Formula  Case  Functional  Remark  Segregation energy from a substitutional site in bulk NiSi (negative if bound) (most stable site) [eV]
Si substitution for Ni at the (101) TB in MnP-type NiSi  one antisite atom per 1.01 nm²  GGA-PBEsol  not checked against measurements; the antisite atom relaxes over 1 Å off that site  -1.85